DFT results

At the r2SCAN molecular dynamics level, the recoil ejection of F from the surface of amorphous InGaZnO4 slab, bare before 1.7 HF per nm² were added (F coordinated to 1 Ga of the surface and sitting 0.36 Å below the top atom, one run after a 6.48 eV kick straight out along the normal, lateral cell area 1.16 nm², 0 K) (remark: a learned potential made the glass) shows a F height change z(6.85 fs) − z(0) of 0.54 Å, a F height change z(14.69 fs) − z(0) of 1.07 Å, a F height change z(23.61 fs) − z(0) of 1.57 Å, a F height change z(34.11 fs) − z(0) of 2.06 Å, a F height change z(46.11 fs) − z(0) of 2.55 Å and a F height change z(59.61 fs) − z(0) of 3.04 Å.